## LiPdAuZn (F-43m, cubic)
r2SCAN meta-GGA results
net magnetic moment μ: 0.00 Bohr magnetons per atom

## Sr2NF (strontium nitride fluoride) (R-3m, rhombohedral)
r2SCAN meta-GGA results
net magnetic moment μ: 0.00 Bohr magnetons per atom

## SrRhSi (P213)
r2SCAN meta-GGA results
net magnetic moment μ: 0.00 Bohr magnetons per atom

## Na3WO3N (Pmn21, orthorhombic)
r2SCAN meta-GGA results
net magnetic moment μ: 0.00 Bohr magnetons per atom